BeKAs [#187] was studied in HSE06 (remark: without LO-TO splitting), where its highest optical phonon frequency at Γ equals 555 1/cm.
Within optB86b-vdW, ordered Hf0.5Ti0.5RhAs [#115] is found to have an atomic volume of 18 Å^3/atom.
Within r2SCAN, GaHf2Si3 [#166] is found to have a bulk resistivity at room temperature of 41 micro-ohm cm.
AuTa [#63] (in the TaPt lattice) was studied in HSE06, where its wavenumber of the lowest-lying optical phonon at the Brillouin zone centre (negative if imaginary) equals 62.02 1/cm.
Within HSE06, ScSnTe [P4/nmm] (+1% biaxial strain in the (001) plane, other dimensions held) (remark: without LO-TO splitting) is found to have a highest optical phonon frequency at Γ of 197 1/cm.
Within HSE06, Ir5V [#123] is found to have an atomic volume of 14 Å^3/atom.
Within r2SCAN, CuV3 [#65] (at 10 gigapascals) is found to have a lattice constant a of 3.035 Å, a b-axis lattice constant of 3.833 Å, a c-axis lattice parameter of 8.356 Å, a mass per unit volume of 7.392 g/cc, a ⟨d_NN⟩ of 2.445 Å and a shortest V–X distance (X in the first shell) of 2.445 Å.
ordered In0.5Ga0.5Sb0.75As0.25 [#156] ((0001) biaxial strain, ε = +1.5%) was studied in LDA, where its near-Fermi-level density of states (DOS, window half-width ≈ 0.2 eV) equals 0.086 states/eV per atom, its ΔE vs. the undeformed cell equals 4.287 meV atom⁻¹ and its mean in-plane normal stress in the tension-positive convention equals 1.529 GPa.
Within DD-RSH-CAM, BaCsSb [#129] is found to have a computed E_g^dir of 1.776 eV.
Within WC, TlBaO6I [#149] is found to have an electron effective mass of 0.45 m_0.
Within r2SCAN, PtFe5 [#65] is found to have a mass per unit volume of 10.46 g/cc, a ⟨d_NN⟩ of 2.508 Å, a lattice constant a of 4.122 Å, a b-axis lattice constant of 8.874 Å, a c-axis lattice parameter of 4.116 Å and a mean distance d_avg of the 8 nearest atoms from the Pt site of 2.558 Å.
Ga2AlZn3Y6 [#71] (+3.6% axial strain along [001] at fixed cross-section) was studied in PET-OMat-S (machine-learned potential), where its wavenumber of the lowest-lying optical phonon at the Brillouin zone centre (negative if imaginary) equals 61.52 1/cm.
Within rVV10, IrFe5 [#12] is found to have a near-Fermi-level density of states (DOS, window half-width ≈ 0.2 eV) of 0.959 states/eV per atom, a spin polarization near E_F of 10.96 % and a max. atomic spin moment m_s of 2.417 μB.
Within BEEF-vdW, PtN2O2 [#166] ((0001) biaxial strain, ε = +4.5%) is found to have a computed E_g^dir of 1.645 eV.
Within MS0, NiGaLa2B2N2 [#115] is found to have a near-Fermi-level density of states (DOS, window half-width ≈ 0.2 eV) of 0.312 states/eV per atom.
Within PBEsol, PdTa [#123] is found to have a bulk resistivity at room temperature of 13 micro-ohm cm.
Mg2Zn4Se5Te [P3m1] was studied in HSE06, where its electron effective mass equals 0.16 m_0.
Within PET-OMat-S (machine-learned potential), CaPdIn5 [P4/mmm] is found to have a G_VRH of 22.67 GPa, an E_Hill of 58.54 GPa, an elastic stiffness c11 of 80.36 GPa, an elastic stiffness c12 of 26.13 GPa, an elastic stiffness c13 of 31.83 GPa and an elastic stiffness c33 of 80.67 GPa.
Within r2SCAN, Ga5CoY [#123] is found to have a near-Fermi-level density of states (DOS, window half-width ≈ 0.2 eV) of 0.257 states/eV per atom.
Within HSE06, Sn2GaPtBa [#107] is found to have a computed E_gap of 0.0 eV.
Within HSE06, Ta3In [P4/mmm] is found to have a near-Fermi-level density of states (DOS, window half-width ≈ 0.2 eV) of 0.396 states/eV per atom, a mean Fermi speed of 4.850 10⁵ m/s, a G_VRH of 85.95 GPa, an E_Hill of 220.9 GPa, an elastic stiffness c11 of 261.0 GPa and an elastic stiffness c12 of 150.0 GPa.
Within PBEsol, Ba4N3F [Pm-3m] is found to have a ΔE_f of -0.9 eV per atom.
Ba2PbO4 [Pbam] was studied in HSE12, where its computed E_g^dir equals 3.366 eV.
Within LDA, Pb5CuY [#123] is found to have a near-Fermi-level density of states (DOS, window half-width ≈ 0.2 eV) of 0.499 states/eV per atom.
Experiment gives unstrained TaS2 (1s, P-3m1) a density of 7.16 g/cm³ (x-ray). Experiment gives unstrained TaS2 (α, CdI2 type, P-3m1) a = 3.35, c = 5.86 Å. Within r2SCAN+D3(BJ), 1T-tantalum disulphide [#164] ((0001) biaxial strain, ε = -1.2%) is found to have a lattice constant a of 3.322 Å, a c-axis lattice parameter of 5.956 Å, a mass per unit volume of 7.147 g/cc, a ⟨d_NN⟩ of 2.457 Å, a shortest S–X distance (X in the first shell) of 2.457 Å and a maximum distance from S to its first-shell neighbors of 2.457 Å.
Within HSE06, MoRh2Zn [Pmmm] is found to have an atomic volume of 14 Å^3/atom.
Within PBEsol, ReNiB2 [Amm2] is found to have a near-Fermi-level density of states (DOS, window half-width ≈ 0.2 eV) of 0.315 states/eV per atom, a mean Fermi speed of 3.850 10⁵ m/s, a G_VRH of 133.8 GPa, an E_Hill of 354.0 GPa, a Poisson's ratio (Hill) of 0.323 and a longitudinal sound velocity v_l (polycrystalline) of 6.440 km s⁻¹.
ZrAs2O6F2 [P-3m1] (on the lattice of ZrP2O6F2) was studied in rVV10, where its computed E_gap equals 3.7 eV.
Within r2SCAN, AlAgGeSe2S2 [#5] is found to have a ΔE_f of -0.6 eV per atom.
ordered Sn0.125Ge0.875 [#121] was studied in GFN1-xTB (tight binding), where its wavenumber of the lowest-lying optical phonon at the Brillouin zone centre (negative if imaginary) equals 55.39 1/cm.
Within r2SCAN+D3(BJ), TaOCl2Br [#12] (remark: without LO-TO splitting) is found to have a highest optical phonon frequency at Γ of 465 1/cm.
WTiGe2 [P-6m2] was studied in RPA@r2SCAN, where its ΔE_f equals -0.1 eV per atom.